DFT results

According to RPBE on r²SCAN+rVV10 geometries, single Sn atom on freestanding 1H-WSe2 monolayer with an Se divacancy formed by removing the top and bottom Se atoms of one column (remark: the same calculation in r2SCAN+rVV10 missed its lab check) has a binding strength at the deepest site, measured from the isolated atom (positive if bound) of 1.99 eV, a relative energy of the permeation transition state (reference: isolated atom) of 1.30 eV, an energy change from an adatom on the pristine sheet to the most stable site of -1.53 eV and an energy at the top of the pass-through path measured from the adatom state on the pristine monolayer of 1.75 eV.
According to DFT (LDA), rutile TiO2 with 1 Si for Ti in 8 formula units ((110) film clamped to the lattice of MoO2, space group Cm, the ideal rutile cell's axes a ≤ b, single domain at 0 K and fixed strain) (remark: the same calculation in r2SCAN+rVV10 missed its lab check; for one orientation of the dopants; the cell is polar, so this may be a frozen ferroelectric's response; undoped rutile TiO2 comes out much too soft) has an orientationally averaged static dielectric constant of 56.3, a static εr perpendicular to the film surface of 61.0, a static k-value in the a direction of 49.7, a b-axis static dielectric constant of 49.7 and a zero-frequency relative permittivity for E ∥ c of 69.5.